Calculated properties

Formula  Space group  Theory  Result
PrAs  Fm-3m  r2SCAN+rVV10  average Bader volume of Pr 21.3 Å³; average Bader volume of As 34.5 Å³
trigonal AlO6PtRh  P-31c, No. 163  DFT-r2SCAN  average QTAIM charge of Pt 1.74 e; average QTAIM charge of Al 2.59 e; average QTAIM charge of Rh 1.76 e; average QTAIM charge of O -1.02 e
Hg2Co2O2(SO4)2·H2O  Pbcm  r2SCAN+U  H–O nearest-neighbor distance 0.99 Å; S–O nearest-neighbor distance 1.47 Å; Hg–O nearest-neighbor distance 2.03 Å; Co–O nearest-neighbor distance 2.05 Å
trigonal Cl2PRh  P3m1, No. 156  DFT-HSE06  calculated direct gap E_g^dir 3.32 eV; calculated E_g^SOC 2.83 eV